Computed values

According to r²SCAN+rVV10, the 10-cation-layer free-standing (11-20) slab of hexagonal wurtzite AlN (P63mc) (H2O uptake: 3 per 27 Å² per face) (remark: not checked against measurements) has a surface stress along the 4.97 Å cell edge (tensile positive) of 0.30 N/m, a surface stress σs perpendicular to the 4.97 Å cell vector (negative if compressive) of -0.37 N/m and a shear surface stress along the 4.97 Å cell edge (absolute value) of 0.62 N/m.